Simulation summary

Sc5Se5Si in C2/m, #12 | r2SCAN, with independent particles | imaginary refractive index k of the film at 365 nm: 1.74 | optical constant n of the film at a wavelength of 365 nm: 2.71
IrO12Sc6 in R-3, #148 | HSE06, on the structure from r2SCAN, of the electrons alone, at long wavelengths | refractive index anisotropy (Δn): 0.061 | refr. index: 2.288
ordered Mg0.2Zn0.8Te in I-4, #82 | r2SCAN | computed min. direct gap: 2.01 eV
Tb3Ni2Ga9 in Immm | r2SCAN, for the best-conducting or the mean polarisation (remark: above a zero of ε1 at 1.10 eV that is too damped to count) | lowest plasmon energy for the electric field along the most conductive direction or averaged over directions: 14.51 eV
barium monoferrite in P63, #173 | r2SCAN | maximum magnetic moment on an individual atom: 3.50 μB | magnetic polarization J: 0.00 T | energy gain of the FM state over the most stable alternative spin configuration: -443 meV per magnetic atom [measured: BaFe2O4 (Cmc21): ordered moment = 4.58 μB (for Fe)]
(C5H6N5)2Cl2·H2O in P2/c, #13 | a fit to the RPA's screening (on r2SCAN's bands) | inverse screening length: 1.29 Å⁻¹
Fe8O27Sr12 in P-1, #2 | r2SCAN+U | incompressibility: 133 GPa
AgGaMg2Te4 in I-4, #82 | r2SCAN | ρ: 4.74 g/cc | decomposition energy ΔEd (compound minus competing phases): 21 meV/atom | cohesive energy: 2.95 eV atom⁻¹
Ge4LiSc4 in Pnma, #62, (121)-oriented surface | r2SCAN | γ_surf: 1.21 J/m^2
Ba3Ge6N4O9 in P3, #143 | r2SCAN | computed E_gap: 3.73 eV
AsCu2O7V in Cc, #9 | r2SCAN+U | ρ: 4.22 g/cc | decomposition energy ΔEd (compound minus competing phases): 3 meV/atom
LiMgN3SiSr in C2/m, #12 | r2SCAN | modulus of elasticity in shear: 75 GPa | Young's modulus of elasticity: 182 GPa